Simulation summary

formula	space group	system	functional	remark	site spin magnetisation (Voronoi-cell integration) [electrons]
o-HfO2	Pca21, No. 29	V(O)-Ti(Hf) complex, charge -1, spin 1/2, on the O site with 4 Hf at a mean 2.18 Å, about C1 symmetry, nucleus: O with 1 Ti at 2.09 Å and 3 Hf at 2.15 to 2.27 Å, 2.09 Å from the atom with the most spin	r2SCAN on HSE06 geometries	the electron may be partly the host's own	0.012
4H-SiC	P63mc	vanadium (V, which isn't a vacancy) on Si's site next to interstitial C, 4H polytype, charge 0, spin 1/2, on the quasi-cubic site of Si, about Cs symmetry, nucleus: Si with 4 C at 1.86 to 1.90 Å, 3.11 Å from the atom with the most spin, mean of 2 alike	r2SCAN on HSE06 geometries	-	0.007